{"formula": "TaN(001)–amorphous Al2O3–TaN(001) junction with O added at an areal density of 4.8 nm⁻²", "case": "Ta atom (bonded to 5 N at 2.22 to 2.28 Å; 1.8 Å from the defect's centre; 4.4 Å into the electrode from the electrode's outer plane) at an N vacancy (4.4 Å into the electrode from the electrode's outer plane) in a stack", "xc": "PBEsol ΔSCF on r2SCAN geometries", "remark": "atoms' shifts narrowly missed their lab check; one small model of the interface; the stack has a lower, rebuilt form", "Ta 4f binding-energy shift from gaseous TaF5 (Fermi-level reference for the solid, vacuum-level reference for the gas) [eV]": -11.67, "Ta 4f XPS chemical shift from the mean line of the electrode interior in the defect-free stack [eV]": -0.38, "Ta 4f binding energy shift due to initial-state effects, relative to the line averaged over the electrode interior before the defect is introduced [eV]": -0.42, "Ta 4f CLS, final-state part (ref. electrode interior mean, no defect) [eV]": 0.04}